Computed values

[r2SCAN+U] BaZnMoF7 (P21/c, #14): net moment = 0.00 μB per atom